Computed values

1. m-hafnium(IV) oxide, interstitial Ti atom, charge -1, spin 1/2, about C1 symmetry: DFT-HSE06 net spin on all the Hf atoms 0.32 electrons, net spin on all the O atoms 0.21 electrons, net spin on all the Ti atoms 0.47 electrons